{"formula": "V4OF11", "sg": "C2", "xc": "r2SCAN+U", "energy above hull [meV/atom]": 4, "density [g/cm³]": 3.60}
{"formula": "Zr2SbAs", "sg": "R3m", "xc": "r2SCAN", "mean Bader basin volume (Zr) [Å³]": 15.7, "mean Bader basin volume (Sb) [Å³]": 32.1, "mean Bader basin volume (As) [Å³]": 26.1}
{"formula": "Ta3SeCl7", "sg": "P3m1, #156", "xc": "r2SCAN+rVV10", "computed least direct gap [eV]": 1.02, "computed band gap with spin-orbit coupling [eV]": 1.03}
{"formula": "BaSrCa2Rh", "sg": "P4/mmm, #123", "xc": "r2SCAN", "electrons outside the atoms per formula unit": 0.15}
{"formula": "K3Y2US6", "sg": "C2/m, #12", "xc": "r2SCAN+rVV10", "formation energy [eV per atom]": -2.06}
{"formula": "C12H16FeN2O8", "sg": "P-1, #2", "xc": "r2SCAN+rVV10", "computed least direct gap [eV]": 0.95}
{"formula": "CuNiInF6", "sg": "P-31c, #163", "xc": "r2SCAN+U", "mean Bader charge (Cu) [e]": 0.91, "mean Bader charge (Ni) [e]": 1.46, "mean Bader charge (In) [e]": 2.16, "mean Bader charge (F) [e]": -0.75}
{"formula": "La2S3", "sg": "C2/m, #12", "measured": "La2S3 (phase not stated): band gap = 2.8 eV", "xc": "r2SCAN+rVV10", "computed band gap [eV]": 2.41}
{"formula": "ScTi4Fe5", "sg": "P4/mmm", "xc": "r2SCAN", "volume [Å³ per atom]": 13.1}
{"formula": "SrAgSn2", "sg": "Cmcm, #63", "xc": "r2SCAN", "plasma frequency [eV]": 4.56, "rms Fermi velocity [×10⁵ m/s]": 8.41, "resistivity times mean free path [×10⁻¹⁶ Ω m²]": 20.9, "lowest plasma frequency [eV]": 2.08, "highest plasma frequency [eV]": 5.48, "resistivity times mean free path along best axis [×10⁻¹⁶ Ω m²]": 14.8}
{"formula": "Sr6Ag5In", "sg": "Immm", "xc": "r2SCAN", "reflectance (450 nm) [%]": 48, "reflectance (550 nm) [%]": 39, "reflectance (633 nm) [%]": 41, "reflectance (650 nm) [%]": 44}
{"formula": "TaFe4Al3", "sg": "P4/mmm", "xc": "r2SCAN", "volume [Å³ per atom]": 12.9}